[SevenNet-0 (machine-learned potential)] rhombohedral BiSb3Sn4O14 (#166) (remark: doubtful: the cell and its end members may not have kept one structure): mixing enthalpy with respect to Fd-3m Bi2Sn2O7 and Fd-3m Sb2Sn2O7 = -3.387 meV per atom
[r2SCAN] low cristobalite (silicon dioxide), (001) slab, 5.2 Å film (remark: doubtful: it includes the strain energy of another functional's geometry): surface energy σ = 2.28 J/m^2 [observed: SiO2 (phase not stated): mean surface energy = 0.307 J/m² (silica)]
[WC] clausthalite (lead(II) selenide): calculated energy band gap = 0.29 eV [observed: band gap = 0.28 eV (cubic, direct)]
[BLYP] (10-10) hexagonal nickel(II) selenide surface (#194), 12.6 Å film: surface energy σ = 0.34 J/m^2
[PBE] Nb3W (Fm-3m): density = 11.02 g/cm³, mean nearest-neighbor separation = 2.829 Å, cell parameter a = 6.533 Å, average nearest-neighbor distance around Nb (CN = 8) = 2.829 Å, average nearest-neighbor distance around W (CN = 8) = 2.829 Å
[PBEsol] (010) monoclinic HgPb2Sn surface (#8), 3.4 Å film: surface energy σ = 0.46 J/m^2
[r²SCAN+D3(BJ)] tetradymite-type Bi2Te2Se, nanosheet, 1 layer: cleaving energy = 0.31 J/m^2
[PW91] InTeI, Sb-for-Te substitution (Sb(Te)) in a sheet, 25% Sb (remark: doubtful): total spin moment ms of the cell = 0.333 Bohr magnetons, maximum local spin moment = 0.046 Bohr magnetons
[HSE06@PBE] triclinic ordered AlP0.75Sb0.25 (#1): calculated largest gap near EF = 1.312 eV, calculated energy gap between occupied and unoccupied states = 1.312 eV
[PET-OMAD-S (machine-learned potential)] (11-20) trigonal ordered CdS0.5Se0.5 surface (#156), 8.6 Å film: surface energy σ = 0.32 J/m^2
[LDA] rhombohedral TiCrCl6 (#146), nanosheet, 1 layer: maximum local spin moment = 2.857 Bohr magnetons
[PBEsol] (11-20) wurtzite aluminium phosphide surface, 5.8 Å film: EA = 4.56 eV